First-principles data

[r2SCAN+rVV10] 1T-tantalum disulfide, In_Ta defect, 1 out of 9: lattice constant a = 3.431 Å, lattice constant c = 5.901 Å, mean distance from the doped site to its 6 nearest neighbours = 2.573 Å, change in volume per atom = 3.064 %
[HSE12s] ordered YCu2Ga0.5Al1.5 (C222): density of states within about 0.4 eV of the Fermi level = 0.415 states/eV per atom
[HSE06] titanium ruthenium nickel antimonide (Ti2RuNiSb2) (I-42d), (110) facet, thickness t = 10.6 Å: theoretical smallest direct gap = 0.643 eV
[PET-OMAD-S (machine-learned potential)] La8Al2Ge (C2/m), (001) surface, 6.7 Å film: surface energy = 0.68 J/m²
[vdW-DF-cx] lanthanum aluminum silicide (LaAl3Si) (I4mm), Ga_Al defect (5-fold site), 1 out of 15: density of states within about 0.4 eV of the Fermi level = 0.450 states/eV per atom
[r2SCAN+D3(BJ)-ATM] F7In3Se, two-dimensional structure (remark: doubtful): electron affinity = 4.26 eV
[r2SCAN] strontium zinc bismuth hydride (SrZnBiH) (P3m1), (11-20) facet, thickness t = 11.2 Å: electron affinity = 2.96 eV
[r2SCAN] SrSnS2F (P4/nmm): density of states within about 0.2 eV of the Fermi level = 0.173 states/eV per atom
[r2SCAN] Ca2BiSb (R3m), (11-20) surface, 7.3 Å film: mean distance to the nearest neighbour = 3.073 Å, distance between the film's outermost nuclei = 5.227 Å, shortest distance between two atoms = 2.996 Å
[r2SCAN] CeIrSb (Pnma), (010) surface, 9.1 Å film: ionization potential = 3.77 eV
[HSE06] germanium diiodide (P6_3mc): mean electron effective mass = 0.30 electron masses
[HSE06] V3W3Cr2 intermetallic (Immm), (010) facet, thickness t = 8.5 Å: work function = 4.89 eV
[vdW-DF] SrAg7Zn5 (C2): density of states within about 0.4 eV of the Fermi level = 0.334 states/eV per atom
[rev-vdW-DF2] B1 silver fluoride, (001) facet, thickness t = 7.3 Å: work function = 5.61 eV
[GAM] MgNi2In4 intermetallic (R-3m): density of states within about 0.4 eV of the Fermi level = 0.541 states/eV per atom
[LDA] CsRbBr2F2 (I4mm), (110) surface, 11.8 Å film: electron affinity = 3.47 eV
[r2SCAN+D3(BJ)-ATM] yttrium scandium copper sulfide (YSc4CuS8) (R3m), neutral Vac_S defect (next to 4 Sc), 28-atom supercell, elemental reference states: formation energy = 5.07 eV
[rMS-RPBEl] ZrPtIn5 intermetallic (P4/mmm): density of states within about 0.4 eV of the Fermi level = 0.442 states/eV per atom
[mTASK] δ-Al3Ni2 (P-3m1), (11-20) facet, thickness t = 8.0 Å (remark: doubtful): density of states within about 0.2 eV of the Fermi level = 0.388 states/eV per atom
[MACE-MPA-0 (machine-learned potential)] Rb2NaAs (P63/mmc): elastic constant C44 = 8.29 GPa, Poisson's ratio (Hill average) = 0.239, longitudinal speed of sound in a polycrystal = 2.656 km/s, transverse speed of sound in a polycrystal = 1.556 km/s, elastic Debye temperature = 153.7 K
[HSE06] Y5ScAl4 intermetallic (P4/mmm): density of states within about 0.4 eV of the Fermi level = 0.548 states/eV per atom
[optB86b-vdW] TaNbRu (Fmm2): energy of mixing from Ta2Ru and Nb2Ru in the I4/mmm structure = -2.813 meV/atom
[HISS] titanium niobium germanide (Ti4NbGe3) (I4/mcm), (100) facet, thickness t = 10.0 Å (remark: doubtful: it includes the strain energy of another functional's geometry): surface energy = 2.35 J/m²
[HSE06] ordered Cd0.6Hg0.4Te (Imm2), (100) facet, thickness t = 6.9 Å: theoretical smallest direct gap = 1.860 eV
[r2SCAN] cobalt nickel boride (Co5Ni7B4) (P1) (remark: doubtful: the cells may differ in a second way, such as a distortion that only some of them made, so their differences needn't come from the stated change): energy of mixing from Ni3B and Co3B in the I-42m structure = 28.09 meV/atom
[vdW-DF-cx] Hf2TaS4Se2 (C2/m), sheet, 1 layer: work function = 5.25 eV
[PET-OMat-S (machine-learned potential)] Ag6ZnSn2 intermetallic (Immm): formation energy = 0.02 eV per atom
[MACE-MPA-0 (machine-learned potential)] La2Rh2Au intermetallic (Cmmm), (110) facet, thickness t = 3.8 Å: surface energy = 0.90 J/m²
[WC] LuAu4 intermetallic (I4/m), (100) facet, thickness t = 9.9 Å: density of states within about 0.2 eV of the Fermi level = 0.382 states/eV per atom
[PBEsol] AsSbSe2U2 (P2_1/m), (010) facet, thickness t = 4.0 Å: mean distance to the nearest neighbour = 2.745 Å, distance between the film's outermost nuclei = 3.754 Å, shortest distance between two atoms = 2.642 Å
[HSE06] barium ruthenium oxide (BaRu2O6) (Pbam): theoretical band gap = 0.00 eV
[HSE06] HfPtS2Se2 (P-3m1): theoretical widest gap near the Fermi level = 0.960 eV, theoretical gap between filled and empty levels = 0.960 eV